PET-MAD (a learned potential) gives O2 on a clean Zn monolayer on Co(0001) under +1.3% strain an O2 dissociation barrier of 0.00 eV and an adsorption energy of dissociatively adsorbed O2 of -5.10 eV.
PET-MAD (a learned potential) gives O2 on a monolayer of Re on Os(0001) at -0.8% strain, with oxygen at 3/4 ML an O2 dissociation barrier of 0.00 eV and an adsorption energy of dissociatively adsorbed O2 of -7.36 eV.